DFT results

At the DFT (PBE) level, Cd2N4WZn (No. 7) (biaxially strained by +0.75% in the (001) plane) shows a calculated band-gap energy of 1.45 eV.

At the hybrid DFT (HSE06) level, Pb2S6ScTa (No. 12) shows a calculated band-gap energy of 1.25 eV.